## Bi4Ti3Sr (space group #69)
r2SCAN+rVV10 results
electron occupation of the 3d subshell per titanium atom: 3.0
occupied Ti 3d band center relative to the Fermi level: -1.33 eV
electron occupation of the 6s subshell per bismuth atom: 1.8
occupied Bi 6s band center relative to the Fermi level: -11.05 eV
electron occupation of the 6p subshell per bismuth atom: 3.8
occupied Bi 6p band center relative to the Fermi level: -2.72 eV

## IrAgAsO6 (space group #163)
DFT-r2SCAN results
electron occupation of the 4d subshell per silver atom: 9.6
occupied Ag 4d band center relative to the Fermi level: -2.19 eV
electron occupation of the 5d subshell per iridium atom: 6.2
occupied Ir 5d band center relative to the Fermi level: -4.65 eV
electron occupation of the 4s subshell per arsenic atom: 0.7
occupied As 4s band center relative to the Fermi level: -10.04 eV

## ordered BaAs0.5P0.5 (space group #8)
r2SCAN+rVV10 results
electron occupation of the 3p subshell per phosphorus atom: 4.5
DOS-weighted average of E − E_VBM over occupied P 3p states: -2.46 eV

## Zn9Au4La (space group #140)
DFT-r2SCAN results
electron occupation of the 5d subshell per lanthanum atom: 2.6
occupied La 5d band center relative to the Fermi level: -2.18 eV
electron occupation of the 4f subshell per lanthanum atom: 0.2
occupied La 4f band center relative to the Fermi level: -1.55 eV
electron occupation of the 5d subshell per gold atom: 9.7
occupied Au 5d band center relative to the Fermi level: -5.06 eV

## Ga2Ag2Y (space group #139)
DFT-r2SCAN results
electron occupation of the 4p subshell per gallium atom: 2.6
occupied Ga 4p band center relative to the Fermi level: -2.67 eV

## Ga3Au4AgBa2 (space group #115)
DFT-r2SCAN results
electron occupation of the 4s subshell per gallium atom: 1.6
occupied Ga 4s band center relative to the Fermi level: -6.16 eV
electron occupation of the 4p subshell per gallium atom: 2.5
occupied Ga 4p band center relative to the Fermi level: -2.88 eV

## NiSc4B14 (space group #128)
DFT-r2SCAN results
electron occupation of the 3d subshell per scandium atom: 1.7
occupied Sc 3d band center relative to the Fermi level: -3.22 eV
electron occupation of the 3d subshell per nickel atom: 8.7
occupied Ni 3d band center relative to the Fermi level: -3.27 eV
electron occupation of the 2p subshell per boron atom: 2.6
occupied B 2p band center relative to the Fermi level: -5.10 eV

## Ba2Ag4Sn5 (space group Immm)
DFT-r2SCAN results
electron occupation of the 5p subshell per tin atom: 3.1
occupied Sn 5p band center relative to the Fermi level: -2.64 eV

## BeZnI4 (space group #23)
r2SCAN+rVV10 results
electron occupation of the 3d subshell per zinc atom: 10
DOS-weighted average of E − E_VBM over occupied Zn 3d states: -6.20 eV
electron occupation of the 5p subshell per iodine atom: 5.3
DOS-weighted average of E − E_VBM over occupied I 5p states: -1.61 eV

## TiZr3Hf2N6 (space group #12)
DFT-r2SCAN results
electron occupation of the 5d subshell per hafnium atom: 2.3
occupied Hf 5d band center relative to the Fermi level: -4.97 eV
electron occupation of the 4d subshell per zirconium atom: 2.5
occupied Zr 4d band center relative to the Fermi level: -4.26 eV
electron occupation of the 3d subshell per titanium atom: 2.5
occupied Ti 3d band center relative to the Fermi level: -3.39 eV

## PdTh6Sb2 (space group #189)
r2SCAN+rVV10 results
electron occupation of the 6d subshell per thorium atom: 2.9
occupied Th 6d band center relative to the Fermi level: -1.84 eV
electron occupation of the 5f subshell per thorium atom: 0.4
occupied Th 5f band center relative to the Fermi level: -1.29 eV
electron occupation of the 4d subshell per palladium atom: 9.0
occupied Pd 4d band center relative to the Fermi level: -4.13 eV

## InNiSr3O6 (space group #15)
r2SCAN+U results
electron occupation of the 2p subshell per oxygen atom: 5.2
DOS-weighted average of E − E_VBM over occupied O 2p states: -2.26 eV

## K2MgV2O7 (space group P42/mnm)
DFT-r2SCAN results
electron occupation of the 3p subshell per potassium atom: 6.0
DOS-weighted average of E − E_VBM over occupied K 3p states: -10.73 eV
electron occupation of the 3d subshell per vanadium atom: 3.0
DOS-weighted average of E − E_VBM over occupied V 3d states: -2.63 eV
electron occupation of the 2p subshell per oxygen atom: 4.9
DOS-weighted average of E − E_VBM over occupied O 2p states: -1.57 eV

## Pd4Au3Sb (space group I4/mmm)
DFT-r2SCAN results
electron occupation of the 5p subshell per antimony atom: 3.2
occupied Sb 5p band center relative to the Fermi level: -4.66 eV

## RhFeYSi2 (space group #119)
DFT-r2SCAN results
electron occupation of the 3p subshell per silicon atom: 2.9
occupied Si 3p band center relative to the Fermi level: -3.69 eV

## CrRb2As2 (space group #72)
r2SCAN+rVV10 results
electron occupation of the 4p subshell per arsenic atom: 4.1
occupied As 4p band center relative to the Fermi level: -2.28 eV

## CuAuSi2 (space group P2/m)
DFT-r2SCAN results
electron occupation of the 3d subshell per copper atom: 9.7
occupied Cu 3d band center relative to the Fermi level: -3.67 eV
electron occupation of the 5d subshell per gold atom: 9.6
occupied Au 5d band center relative to the Fermi level: -5.70 eV
electron occupation of the 3p subshell per silicon atom: 3.0
occupied Si 3p band center relative to the Fermi level: -4.42 eV

## SnCu2Pd6 (space group #12)
DFT-r2SCAN results
electron occupation of the 4d subshell per palladium atom: 9.4
occupied Pd 4d band center relative to the Fermi level: -2.76 eV
electron occupation of the 3d subshell per copper atom: 9.8
occupied Cu 3d band center relative to the Fermi level: -2.28 eV
electron occupation of the 5s subshell per tin atom: 1.3
occupied Sn 5s band center relative to the Fermi level: -8.34 eV

## ordered Pd8Sb0.5P2.5 (space group #2)
DFT-r2SCAN results
electron occupation of the 3p subshell per phosphorus atom: 3.5
occupied P 3p band center relative to the Fermi level: -5.18 eV

## ZrCs4Te4 (space group #137)
r2SCAN+rVV10 results
electron occupation of the 5p subshell per cesium atom: 6.0
DOS-weighted average of E − E_VBM over occupied Cs 5p states: -8.23 eV
electron occupation of the 4d subshell per zirconium atom: 2.9
electron occupation of the 5s subshell per tellurium atom: 1.8
DOS-weighted average of E − E_VBM over occupied Te 5s states: -9.53 eV
electron occupation of the 5p subshell per tellurium atom: 4.9

## SnNb2Hf (space group #123)
DFT-r2SCAN results
electron occupation of the 5d subshell per hafnium atom: 3.1
occupied Hf 5d band center relative to the Fermi level: -2.09 eV
electron occupation of the 4d subshell per niobium atom: 4.3
occupied Nb 4d band center relative to the Fermi level: -1.80 eV
electron occupation of the 5s subshell per tin atom: 1.2
occupied Sn 5s band center relative to the Fermi level: -8.58 eV

## Co4Fe3 (space group #166)
DFT-r2SCAN results
electron occupation of the 3d subshell per iron atom: 6.7
occupied Fe 3d band center relative to the Fermi level: -2.94 eV
electron occupation of the 3d subshell per cobalt atom: 7.7
occupied Co 3d band center relative to the Fermi level: -3.16 eV

## YbAlB4 (space group Cmmm)
DFT-r2SCAN results
electron occupation of the 5d subshell per ytterbium atom: 2.0
occupied Yb 5d band center relative to the Fermi level: -5.12 eV
electron occupation of the 4f subshell per ytterbium atom: 13.6
occupied Yb 4f band center relative to the Fermi level: -0.46 eV
electron occupation of the 3p subshell per aluminum atom: 1.5
occupied Al 3p band center relative to the Fermi level: -6.47 eV

## Ba8In6O17 (space group C2/m)
DFT-r2SCAN results
electron occupation of the 5p subshell per barium atom: 5.9
DOS-weighted average of E − E_VBM over occupied Ba 5p states: -11.04 eV
electron occupation of the 5s subshell per indium atom: 0.6
DOS-weighted average of E − E_VBM over occupied In 5s states: -4.89 eV
electron occupation of the 5p subshell per indium atom: 0.8
DOS-weighted average of E − E_VBM over occupied In 5p states: -2.77 eV

## La3WO9B (space group #173)
DFT-r2SCAN results
electron occupation of the 5d subshell per lanthanum atom: 1.1
DOS-weighted average of E − E_VBM over occupied La 5d states: -2.51 eV
electron occupation of the 4f subshell per lanthanum atom: 0.2
DOS-weighted average of E − E_VBM over occupied La 4f states: -1.46 eV
electron occupation of the 5d subshell per tungsten atom: 3.0
DOS-weighted average of E − E_VBM over occupied W 5d states: -3.95 eV

## AcPuN2Br (space group P21/m)
DFT-r2SCAN results
electron occupation of the 5f subshell per plutonium atom: 5.0
DOS-weighted average of E − E_VBM over occupied Pu 5f states: -1.27 eV
electron occupation of the 2p subshell per nitrogen atom: 3.7
DOS-weighted average of E − E_VBM over occupied N 2p states: -2.39 eV
electron occupation of the 4p subshell per bromine atom: 5.3
DOS-weighted average of E − E_VBM over occupied Br 4p states: -4.39 eV

## ZnRh4Sr2As3 (space group #115)
DFT-r2SCAN results
electron occupation of the 4d subshell per rhodium atom: 8.5
occupied Rh 4d band center relative to the Fermi level: -2.66 eV
electron occupation of the 3d subshell per zinc atom: 10
occupied Zn 3d band center relative to the Fermi level: -7.44 eV
electron occupation of the 4s subshell per arsenic atom: 1.6
occupied As 4s band center relative to the Fermi level: -11.90 eV

## AgPt2S3 (space group P-3m1)
DFT-r2SCAN results
electron occupation of the 4d subshell per silver atom: 9.9
DOS-weighted average of E − E_VBM over occupied Ag 4d states: -3.29 eV
electron occupation of the 5d subshell per platinum atom: 8.5
DOS-weighted average of E − E_VBM over occupied Pt 5d states: -3.15 eV
electron occupation of the 3p subshell per sulfur atom: 4.5
DOS-weighted average of E − E_VBM over occupied S 3p states: -3.62 eV

## Ni3GeSe5 (space group #10)
DFT-r2SCAN results
electron occupation of the 4p subshell per selenium atom: 4.4
occupied Se 4p band center relative to the Fermi level: -4.30 eV

## La8Si3Sb3 (space group C2)
r2SCAN+rVV10 results
electron occupation of the 5d subshell per lanthanum atom: 2.1
occupied La 5d band center relative to the Fermi level: -2.07 eV
electron occupation of the 4f subshell per lanthanum atom: 0.1
occupied La 4f band center relative to the Fermi level: -1.54 eV
electron occupation of the 3p subshell per silicon atom: 3.0
occupied Si 3p band center relative to the Fermi level: -1.56 eV

## InAu4Pd3 (space group #71)
DFT-r2SCAN results
electron occupation of the 4d subshell per palladium atom: 9.4
occupied Pd 4d band center relative to the Fermi level: -2.52 eV
electron occupation of the 5d subshell per gold atom: 9.7
occupied Au 5d band center relative to the Fermi level: -4.34 eV
electron occupation of the 5s subshell per indium atom: 1.2
occupied In 5s band center relative to the Fermi level: -6.34 eV

## AlCo5Y12 (space group #71)
DFT-r2SCAN results
electron occupation of the 4d subshell per yttrium atom: 2.1
occupied Y 4d band center relative to the Fermi level: -1.43 eV
electron occupation of the 3d subshell per cobalt atom: 7.9
occupied Co 3d band center relative to the Fermi level: -1.91 eV
electron occupation of the 3p subshell per aluminum atom: 2.7
occupied Al 3p band center relative to the Fermi level: -1.39 eV